First-principles data

| formula | symmetry | system | functional | remark | result |
|---|---|---|---|---|---|
| MgPbSn2Te4 | P2/m | +1.5% biaxial strain in the (001) plane | r2SCAN | - | maximum distance from Pb to its first-shell neighbors 3.218 Å; εzz (z normal to the (001) plane) -1.440 % |
| orthorhombic PbO | No. 62 | biaxially strained by -3% in the (100) plane | r2SCAN+rVV10 | doubtful | maximum distance from Pb to its first-shell neighbors 2.441 Å |
| orthorhombic Pb4GeSn3 | No. 38 | - | r2SCAN | - | maximum distance from Pb to its first-shell neighbors 3.000 Å |
| monoclinic Mg2SnPbS2Se2 | No. 8 | under uniaxial strain of +2% in the [001] direction | r2SCAN | - | maximum distance from Pb to its first-shell neighbors 3.249 Å; strain averaged over the two transverse directions -0.553 % |
| monoclinic Pb2Cd2S3Te | No. 6 | under uniaxial strain of +3% in the [010] direction | r2SCAN | - | maximum distance from Pb to its first-shell neighbors 3.110 Å; strain averaged over the two transverse directions -0.932 % |
| Pb2SnS3 | Immm | +1.5% biaxial strain in the (010) plane | HSE06 | - | maximum distance from Pb to its first-shell neighbors 3.046 Å; εzz (z normal to the (010) plane) -0.374 % |
| orthorhombic Pb3SnS4 | No. 38 | biaxially strained by +1.6% in the (001) plane | r2SCAN+rVV10 | - | maximum distance from Pb to its first-shell neighbors 3.032 Å; εzz (z normal to the (001) plane) -0.730 % |
| MgZnPbSnS4 | P2/m | -1.2% uniaxial strain along [010] | r2SCAN | - | maximum distance from Pb to its first-shell neighbors 2.947 Å; strain averaged over the two transverse directions 0.408 % |
| monoclinic PbO2 | No. 12 | under uniaxial strain of +1% in the [010] direction | r2SCAN | - | maximum distance from Pb to its first-shell neighbors 2.218 Å; strain averaged over the two transverse directions -0.454 % |
| monoclinic SnPbGe3Si3 | No. 6 | biaxially strained by -1% in the (001) plane | r2SCAN | - | maximum distance from Pb to its first-shell neighbors 2.816 Å; εzz (z normal to the (001) plane) 0.523 % |
| BaPb2F6 | Immm | at 5 GPa | r2SCAN | - | maximum distance from Pb to its first-shell neighbors 2.534 Å; volume change -5.894 % |
| PbCl2 | P21/m | +1% biaxial strain in the (100) plane | HSE06 | - | maximum distance from Pb to its first-shell neighbors 3.114 Å; εzz (z normal to the (100) plane) -1.001 % |
| triclinic SnPb2O4 | No. 1 | biaxially strained by +3% in the (001) plane | r2SCAN+rVV10 | - | maximum distance from Pb to its first-shell neighbors 2.271 Å; εzz (z normal to the (001) plane) -2.667 % |
| monoclinic Pb2Ti3O8 | No. 12 | biaxially strained by +1.5% in the (010) plane | r2SCAN | - | maximum distance from Pb to its first-shell neighbors 2.350 Å; εzz (z normal to the (010) plane) -0.794 % |
| orthorhombic Sr3PbO4 | No. 38 | - | r2SCAN | - | maximum distance from Pb to its first-shell neighbors 2.931 Å |
| ZnPbSn2P3Sb | P1 | -1% biaxial strain in the (100) plane | r2SCAN | - | maximum distance from Pb to its first-shell neighbors 2.965 Å; εzz (z normal to the (100) plane) 1.338 % |